Simulation summary

formula & system & functional & remark & m$_{Hirshfeld}$(Nb) [μ_B] & total magnetic moment [μ_B] \\
\hline
single Nb atom on Se-deficient freestanding monolayer GaSe, one Se atom removed from the top surface & activated state for permeation through the membrane & r2SCAN+rVV10 & the spin state depends on the k-mesh & 3.06 & 4.8 \\